When VNbMoP3 (space group R3) (-1.6% biaxial strain in the (0001) plane) is calculated with DFT-r2SCAN, the mean density of states in a window of roughly ±0.2 eV centred on E_F is 0.492 states/eV per atom, the strain energy per atom is 6.793 meV atom⁻¹ and the avg. in-plane stress (+ = tension) is -4.671 GPa.
When AgPt2Ta (space group I4/mmm, #139) (cell parameters taken from HfPt2Ag) is calculated with DFT-r2SCAN, the mean density of states in a window of roughly ±0.2 eV centred on E_F is 0.535 states/eV per atom, the average Fermi velocity is 2.426 10⁵ m/s, the polarization-averaged intraband plasma energy is 2.370 eV, the intraband plasma frequency ω_p (E ∥ ab) is 2.451 eV, the unscreened plasma frequency along c is 2.197 eV and the mean ρ_0 × λ over crystal directions is 33.16 10⁻¹⁶ Ω m².
We ran DFT-HSE06 on InPt2Sc (space group P4/mmm, #123) and found that its mean density of states in a window of roughly ±0.2 eV centred on E_F is 0.336 states/eV per atom, its average Fermi velocity is 7.267 10⁵ m/s, its G_VRH is 54.30 GPa, its VRH Young's modulus is 145.8 GPa, its C11 is 198.6 GPa and its C12 is 150.6 GPa.
We ran DFT-r2SCAN on W2VTi (space group P4/mmm, #123) and found that its mean density of states in a window of roughly ±0.2 eV centred on E_F is 1.223 states/eV per atom, its average Fermi velocity is 4.412 10⁵ m/s, its polarization-averaged intraband plasma energy is 7.312 eV, its intraband plasma frequency ω_p (E ∥ ab) is 7.597 eV, its unscreened plasma frequency along c is 6.708 eV and its mean ρ_0 × λ over crystal directions is 5.020 10⁻¹⁶ Ω m².
When Fe7Ni (space group Im-3m) is calculated with DFT-HSE06, the mean density of states in a window of roughly ±0.2 eV centred on E_F is 0.500 states/eV per atom, the spin polarisation in the vicinity of the Fermi level is -61.62 % and the largest on-site spin moment is 3.084 Bohr magnetons.
We ran HISS on γ-AlTi (uniaxially strained by -2% along [001]) and found that its mean density of states in a window of roughly ±0.2 eV centred on E_F is 0.505 states/eV per atom, its average Fermi velocity is 5.964 10⁵ m/s, its strain energy per atom is 3.301 meV atom⁻¹ and its uniaxial stress (+ tensile, − compressive) is -2.532 GPa.
When YLaCd4 (space group F-43m, #216) (cell parameters taken from Mg4LaY) is calculated with DFT-PBEsol, the mean density of states in a window of roughly ±0.2 eV centred on E_F is 0.940 states/eV per atom, the polarization-averaged intraband plasma energy is 3.450 eV and the mean ρ_0 × λ over crystal directions is 17.12 10⁻¹⁶ Ω m².
We ran WC on NiCo2Ta (space group P4/mmm, #123) and found that its mean density of states in a window of roughly ±0.2 eV centred on E_F is 0.635 states/eV per atom, its average Fermi velocity is 2.361 10⁵ m/s, its spin polarisation in the vicinity of the Fermi level is -51.91 % and its largest on-site spin moment is 0.395 Bohr magnetons.